DFT results

Sc2AlSi2 (C2/m), Ge substituting for Si, 1 in 12
functional: DFT-r2SCAN
average DOS within approximately ±0.4 eV of the Fermi level: 0.443 states/eV per atom

Nb2In intermetallic (I4/mmm)
functional: DFT-HSE06
average DOS within approximately ±0.4 eV of the Fermi level: 0.597 states/eV per atom

Ir2Al3 (P-3m1)
functional: DFT-HSE06
average DOS within approximately ±0.4 eV of the Fermi level: 0.423 states/eV per atom

Pd3Au3Ag3In5Sn (R3)
functional: DFT-HSE06
average DOS within approximately ±0.4 eV of the Fermi level: 0.321 states/eV per atom

L12 PdCu3, hafnium-on-palladium substitution (Hf_Pd), substituted fraction x = 1/8
functional: r2SCAN+D3(BJ)-ATM
average DOS within approximately ±0.4 eV of the Fermi level: 0.361 states/eV per atom

F3 H1 Zr4 (I-42m)
functional: DFT (LDA)
average DOS within approximately ±0.4 eV of the Fermi level: 0.628 states/eV per atom

Pt4 S1 Se6 Te1 (P1), nitrogen-on-sulfur substitution (N_S), substituted fraction x = 1/4
functional: GFN1-xTB (tight binding)
average DOS within approximately ±0.4 eV of the Fermi level: 0.296 states/eV per atom

scandium niobium oxide Sc3NbO (R-3m), tin-on-niobium substitution (Sn_Nb), substituted fraction x = 1/7
functional: DFT-PBEsol
average DOS within approximately ±0.4 eV of the Fermi level: 0.877 states/eV per atom